NbS2 (R-3m) (+2.4% biaxial strain in the (0001) plane, other dimensions held) was studied in r2SCAN+D3(BJ), where its nearest-neighbor distance averaged over all atoms equals 2.489 Å, its minimum distance from S to its nearest neighbors equals 2.489 Å and its longest S–neighbour distance in the first coordination sphere equals 2.489 Å.